DFT results

With r²SCAN+D3(BJ)-ATM, we obtain for a nitrogen-on-oxygen substitution in Ag<sub>2</sub>AsOF<sub>5</sub> [Imm2] (sublattice concentration 1/4) a calculated largest energy gap near the Fermi level of 1.524 eV and a calculated energy separation between the highest filled and lowest empty states of 1.524 eV.